Zn2Si in No. 225 by PET-OMAD-S (machine-learned potential) -> G_Hill 9.23 GPa, E_Hill 26.72 GPa, C11 93.05 GPa, C12 82.07 GPa, C44 13.07 GPa, Voigt-Reuss-Hill Poisson ratio ν_VRH 0.448
ordered Sc0.5Al0.5N in No. 160, uniaxial strain ∥ [0001]: +2% by DFT-HSE06 -> calculated VBM–CBM gap 4.18 eV
BaPdGe3 in No. 107 by MS-B86bl -> electronic DOS in a window of about ±0.2 eV centered on the Fermi energy 0.366 states/eV per atom
Ba2Cu2HfS5 in No. 12 by SOGGA -> cell volume per atom 20.9 Å3/atom
Y3RuZn2 in No. 123 by optB88-vdW -> calculated VBM–CBM gap 0.00 eV
Al6WO12 in No. 148 by mBJ -> calculated VBM–CBM gap 4.09 eV
PbGeTeO6 in P312 by DFT-PBEsol -> Debye temperature ΘD from the average sound velocity 379.7 K
HfFeNiSi2 in No. 119, uniaxial strain ∥ [001]: -0.8% by DFT-HSE06 -> calculated VBM–CBM gap 0.00 eV
Y3Sc2In2N7 in No. 166 by DFT-PBEsol (remark: doubtful) -> ε(0) 56.4
KLi3TiS4 in No. 215 by DFT-r2SCAN -> formation energy per atom -1.56 eV/atom
Mg2CdHgTe4 in No. 156, biaxially strained by -1% in the (0001) plane by DFT-HSE06 (remark: without LO-TO splitting) -> highest phonon wavenumber at q = 0 (without LO–TO splitting) 270 cm-1
Mg3Zn3S2Te2Se2 in No. 8 by vdW-DF2 -> effective mass of electrons 0.13 m₀
Ti2Ag in No. 139, uniaxial strain ∥ [001]: -1% by LAK -> electronic DOS in a window of about ±0.2 eV centered on the Fermi energy 0.554 states/eV per atom, ⟨vF⟩ 3.884 10⁵ m/s
Ni4In5Sn3 in No. 215 by DFT-r2SCAN -> cell volume per atom 19.5 Å3/atom
Ga4SiGeS2 in I-4 by GAM -> cell volume per atom 23.6 Å3/atom
Ta6Mn4CoPd in No. 139 by optB88-vdW (remark: doubtful: it includes the strain energy of another functional's geometry) -> formation energy per atom -0.20 eV/atom